DFT results

We ran HSE06 on Y4Zn2SnSiN8 in Cm (remark: doubtful: it includes the strain energy of another functional's geometry) and found that its energy of mixing from Y2ZnSnN4 and Y2ZnSiN4 in the Pm structure is -6.660 meV/atom.